DFT results

According to PET-MAD-S 1.6 (machine-learned potential), V<sub>3</sub>NbC<sub>2</sub>N<sub>2</sub> (Pmm2) has a G<sub>VRH</sub> of 208.9 GPa and an E<sub>Hill</sub> of 501.8 GPa. At the DFT-PBE level, zinc-blende Sn<sub>0.5</sub>Ge<sub>0.5</sub> shows a G<sub>VRH</sub> of 29.04 GPa, an E<sub>Hill</sub> of 71.36 GPa, an elastic constant C<sub>11</sub> of 71.99 GPa, an elastic constant C<sub>12</sub> of 29.74 GPa and an elastic constant C<sub>44</sub> of 35.94 GPa. According to DFT-PBE, Y2AlN3 (P-3m1) has a G<sub>VRH</sub> of 82.64 GPa, an E<sub>Hill</sub> of 214.1 GPa, an elastic constant C<sub>11</sub> of 299.2 GPa, an elastic constant C<sub>12</sub> of 132.2 GPa and an elastic constant C<sub>13</sub> of 85.44 GPa. At the GFN1-xTB (tight binding) level, anatase TiO<sub>2</sub> (I4<sub>1</sub>/amd) shows a G<sub>VRH</sub> of 41.18 GPa, an E<sub>Hill</sub> of 111.4 GPa, a ΔE (vs. C2/m phase) of 76.28 meV/atom, a Poisson's ratio (Voigt–Reuss–Hill average) of 0.353 and a polycrystalline P-wave velocity of 6.454 km/s. In experiments on TiO2 (P42/mnm), the Poisson's ratio is 0.28 (296 K, purity 99.6%, sample density 4.01 g/cm3). In experiments on TiO2 (phase not stated), the Young's modulus is 283 GPa (298 K, isotropic average from single-crystal elastic constants). In experiments on TiO2 (rutile, P42/mnm), the shear modulus is 113.1 GPa and the longitudinal speed of sound is 9.21 km/s (isotropic polycrystalline average). According to PET-OMat-S+D3(BJ) (machine-learned potential), ordered Ba<sub>0.5</sub>Ca<sub>0.5</sub>ZrO<sub>3</sub> (P4/mmm) has a G<sub>VRH</sub> of 80.06 GPa, an E<sub>Hill</sub> of 205.3 GPa, an elastic constant C<sub>11</sub> of 314.6 GPa, an elastic constant C<sub>12</sub> of 82.90 GPa, an elastic constant C<sub>13</sub> of 75.50 GPa and an elastic constant C<sub>33</sub> of 316.9 GPa. According to PBE+D3(BJ), CdSnPBi (R3m) has a G<sub>VRH</sub> of 11.52 GPa, an E<sub>Hill</sub> of 31.51 GPa, an elastic constant C<sub>11</sub> of 77.06 GPa, an elastic constant C<sub>12</sub> of 36.67 GPa, an elastic constant C<sub>13</sub> of 17.66 GPa and an elastic constant C<sub>33</sub> of 65.22 GPa. According to optB88-vdW, zinc-blende Si<sub>0.5</sub>Ge<sub>0.5</sub> has a G<sub>VRH</sub> of 55.92 GPa and an E<sub>Hill</sub> of 132.9 GPa. According to PET-OMat-S (machine-learned potential), In4As3Sb (Pmm2) has a G<sub>VRH</sub> of 22.87 GPa, an E<sub>Hill</sub> of 58.60 GPa, a Poisson's ratio (Voigt–Reuss–Hill average) of 0.281, a hardness (Vickers, empirical estimate) of 3.453 GPa, a polycrystalline P-wave velocity of 3.750 km/s and an aggregate shear-wave velocity V<sub>S</sub> of 2.069 km/s. According to PET-OMat-S+D3(BJ) (machine-learned potential), ordered Sc<sub>0.5</sub>In<sub>0.5</sub>N (P4/mmm) has a G<sub>VRH</sub> of 118.5 GPa, an E<sub>Hill</sub> of 293.0 GPa, an elastic constant C<sub>11</sub> of 370.2 GPa, an elastic constant C<sub>12</sub> of 77.52 GPa, an elastic constant C<sub>13</sub> of 118.1 GPa and an elastic constant C<sub>33</sub> of 300.6 GPa. At the PET-OMAD-S (machine-learned potential) level, In4PSb3 (Cm) shows a G<sub>VRH</sub> of 19.40 GPa, an E<sub>Hill</sub> of 51.00 GPa, a Poisson's ratio (Voigt–Reuss–Hill average) of 0.314, a hardness (Vickers, empirical estimate) of 2.929 GPa, a polycrystalline P-wave velocity of 3.598 km/s and an aggregate shear-wave velocity V<sub>S</sub> of 1.872 km/s. At the MACE-MPA-0 (machine-learned potential) level, WCu<sub>4</sub>O<sub>4</sub> (I4/mmm) shows a G<sub>VRH</sub> of 44.66 GPa, an E<sub>Hill</sub> of 119.5 GPa, an elastic constant C<sub>11</sub> of 140.1 GPa, an elastic constant C<sub>12</sub> of 88.15 GPa, an elastic constant C<sub>13</sub> of 117.3 GPa and an elastic constant C<sub>33</sub> of 264.4 GPa. According to MACE-MPA-0 (machine-learned potential), double perovskite Ba<sub>2</sub>MgTeO<sub>6</sub> has a G<sub>VRH</sub> of 62.65 GPa, an E<sub>Hill</sub> of 156.6 GPa, an elastic constant C<sub>11</sub> of 157.8 GPa, an elastic constant C<sub>12</sub> of 77.43 GPa, an elastic constant C<sub>44</sub> of 84.38 GPa and a Poisson's ratio (Voigt–Reuss–Hill average) of 0.250. According to DFT (LDA), Ga4P2AsSb (P-42m) has a G<sub>VRH</sub> of 46.29 GPa, an E<sub>Hill</sub> of 115.2 GPa, an elastic constant C<sub>11</sub> of 119.0 GPa, an elastic constant C<sub>12</sub> of 53.20 GPa and an elastic constant C<sub>13</sub> of 52.89 GPa. According to PET-OMAD-S+D3(BJ) (machine-learned potential), ordered InSe<sub>0.5</sub>S<sub>0.5</sub> (R3m) has a G<sub>VRH</sub> of 18.57 GPa, an E<sub>Hill</sub> of 47.48 GPa, an elastic constant C<sub>11</sub> of 74.61 GPa, an elastic constant C<sub>12</sub> of 29.60 GPa, an elastic constant C<sub>13</sub> of 22.61 GPa and an elastic constant C<sub>33</sub> of 40.16 GPa. At the PET-OMAD-S (machine-learned potential) level, Bi<sub>2</sub>Na (Fd-3m) shows a G<sub>VRH</sub> of 8.12 GPa, an E<sub>Hill</sub> of 22.58 GPa, an elastic constant C<sub>11</sub> of 39.50 GPa, an elastic constant C<sub>12</sub> of 31.28 GPa, an elastic constant C<sub>44</sub> of 12.79 GPa and a Poisson's ratio (Voigt–Reuss–Hill average) of 0.389. At the PET-OMat-S (machine-learned potential) level, Ni<sub>6</sub>FeMn (P4/mmm) shows a G<sub>VRH</sub> of 92.95 GPa, an E<sub>Hill</sub> of 236.1 GPa, an elastic constant C<sub>11</sub> of 243.8 GPa, an elastic constant C<sub>12</sub> of 134.1 GPa, an elastic constant C<sub>13</sub> of 135.4 GPa and an elastic constant C<sub>33</sub> of 244.0 GPa. According to MACE-MPA-0 (machine-learned potential), Al<sub>5</sub>N<sub>2</sub>P<sub>2</sub>As (Cm) has a G<sub>VRH</sub> of 45.70 GPa and an E<sub>Hill</sub> of 119.9 GPa. According to DFT-PBE, Si9Ge3N16 (P1) has a G<sub>VRH</sub> of 119.2 GPa, an E<sub>Hill</sub> of 299.4 GPa, a Poisson's ratio (Voigt–Reuss–Hill average) of 0.256, a polycrystalline P-wave velocity of 9.939 km/s and an aggregate shear-wave velocity V<sub>S</sub> of 5.688 km/s. At the PET-OMAD-S (machine-learned potential) level, Ru3Pt (Pm-3m) shows a G<sub>VRH</sub> of 201.5 GPa, an E<sub>Hill</sub> of 496.7 GPa, an elastic constant C<sub>11</sub> of 540.0 GPa, an elastic constant C<sub>12</sub> of 194.1 GPa, an elastic constant C<sub>44</sub> of 223.2 GPa and a Poisson's ratio (Voigt–Reuss–Hill average) of 0.232. According to PET-OMat-S (machine-learned potential), MnRu<sub>3</sub>O<sub>8</sub> (C2/m) has a G<sub>VRH</sub> of 90.81 GPa and an E<sub>Hill</sub> of 235.4 GPa. According to SevenNet-l3i5 (machine-learned potential), WCs<sub>2</sub>Br<sub>3</sub>I<sub>3</sub> (R3m) has a G<sub>VRH</sub> of 3.58 GPa, an E<sub>Hill</sub> of 9.52 GPa, an elastic constant C<sub>11</sub> of 14.71 GPa, an elastic constant C<sub>12</sub> of 6.97 GPa, an elastic constant C<sub>13</sub> of 6.33 GPa and an elastic constant C<sub>33</sub> of 15.35 GPa. According to PBE+D3(BJ), SnZrS<sub>4</sub> (P-3m1) has a G<sub>VRH</sub> of 25.35 GPa, an E<sub>Hill</sub> of 62.19 GPa, an elastic constant C<sub>11</sub> of 132.8 GPa, an elastic constant C<sub>12</sub> of 30.42 GPa and an elastic constant C<sub>13</sub> of 10.81 GPa. At the MACE-MPA-0 (machine-learned potential) level, ZrTaGe2 (P4/mmm, #123) shows a G<sub>VRH</sub> of 61.93 GPa, an E<sub>Hill</sub> of 161.1 GPa, an elastic constant C<sub>11</sub> of 220.2 GPa, an elastic constant C<sub>12</sub> of 153.6 GPa, an elastic constant C<sub>13</sub> of 33.54 GPa and an elastic constant C<sub>33</sub> of 328.8 GPa. According to PET-OMAD-S (machine-learned potential), TiWO5 (Pmc21) has a G<sub>VRH</sub> of 18.72 GPa, an E<sub>Hill</sub> of 40.94 GPa, a Poisson's ratio (Voigt–Reuss–Hill average) of 0.094, a polycrystalline P-wave velocity of 3.038 km/s, an aggregate shear-wave velocity V<sub>S</sub> of 2.034 km/s and a Debye temperature from elastic constants of 260.7 K.